When Au7Pt3 in Amm2, no. 38 is calculated with PET-OMat-S (machine-learned potential), the mean atomic volume is 17.2 Å³/atom.
When Zr4N2O5 in I4cm, no. 108 is calculated with hybrid DFT (HSE06), the mean atomic volume is 11.8 Å³/atom.
We ran DFT (PBEsol) on PbCs2Cl2At2 in I4/mmm, no. 139 and found that its electron effective mass is 0.31 m0.
We ran SOGGA on RuNiPtIn in F-43m and found that its formation energy is 0.10 eV atom⁻¹.
We ran BEEF-vdW on ilmenite-type SnCaO3 and found that its optical transition energy (median) is 8.773 eV.
When chlorothiazide (C7H6ClN3O4S2) in P1, no. 1 is calculated with rVV10 (remark: doubtful: the cell isn't fully relaxed), the G_VRH is 9.19 GPa, the aggregate Young's modulus Y (VRH) is 23.82 GPa and the isotropic Poisson ratio (VRH) is 0.297.
When ordered Ba0.5Sr0.5Au2Sn2 in P4mm, no. 99 is calculated with DFT (PBEsol), the formation energy is -0.62 eV atom⁻¹.
When anti-K2NiF4-type Ca4As2O ((100) biaxial strain, ε = +1.5%) is calculated with DFT (r2SCAN), the electron effective mass is 0.30 m0.
When MnPt2Ni3 in Pmmm (at 12 GPa) is calculated with TM, the net spin moment is 0.83 μ_B/atom.
We ran DFT (r2SCAN) on Ta2VTiHfC5 in Pm, no. 6 ((001) biaxial strain, ε = +0.8%) and found that its calculated band gap E_g is 0.00 eV.
We ran PBEsol+DMFT on MnAlBSnO6 in R3 (on the lattice of HgAlBSnO6) and found that its largest screened d-shell local moment in the paramagnetic phase is 4.871 μ_B and its max. d-shell μ_inst is 4.884 μ_B.
We ran DFT (PBEsol) on Ga2Pb in I4/mmm, no. 139 (remark: doubtful) and found that its average Fermi velocity is 13.03 10⁵ m/s.
We ran WC on MgCaSrH6 in P3m1, no. 156 and found that its mean atomic volume is 11.0 Å³/atom.
We ran DFT (r2SCAN) on BiIn3Pd2 in Fmm2, no. 42 and found that its calculated band gap E_g is 0.00 eV.
As measured, unstrained Fe2O3 (α, R-3c) has a density of 5.24 g/cm³ (mineral). We ran DFT (r2SCAN) on CaIrO3-type Fe2O3 ((010) biaxial strain, ε = -1.2%) and found that its a-axis lattice constant is 2.799 angstrom, its length of lattice vector b is 9.470 angstrom, its lattice parameter c is 7.120 angstrom, its mass density is 5.619 g/cc, its ⟨d_NN⟩ is 2.006 angstrom and its shortest O–neighbor distance in the first coordination shell is 2.006 angstrom.
When ordered Cs0.75Na0.25Se in Immm, no. 71 is calculated with MS2, the calculated lowest direct band-gap energy E_dir is 1.529 eV.